DFT results

Q: What does ωB97M-V/SMD//B3LYP-D4 give for the aqueous cleavage of the Si-C bond of Si(OH)3-CH2SiH3 (a cluster model of SiC or SiCO) by OH⁻ (1 further explicit water, etchant at 1 mol/L, associative path) (remark: this method missed its lab check; the change with temperature is unreliable; with so few waters the separated reactants lie too high, so the etchant seems too reactive)?
A: The Gibbs energy of activation at 80 °C taken as the largest increase from the reactants or any preceding minimum is 87.8 kJ mol⁻¹ and the log10 of the Eyring rate constant per bond (s⁻¹) at 80 °C and 1 M etchant is -0.1.

Q: What does harmonic transition-state theory on rev-vdW-DF2 give for the HF(a) → F(a) + H(a) dissociation step on the Mo(111) facet (remark: this method missed its lab check on barriers)?
A: The base-10 logarithm of the forward reaction rate constant in s⁻¹ at 200 °C is 13.0, the base-10 logarithm of the forward reaction rate constant in s⁻¹ at 300 °C is 13.0, the base-10 logarithm of the forward reaction rate constant in s⁻¹ at 400 °C is 12.9, the log10 of the backward rate constant in site⁻¹ s⁻¹ at 300 °C and unit coverages is -0.4 and the common logarithm of the reaction probability per molecule striking the surface from the gas at 300 °C is 0.0.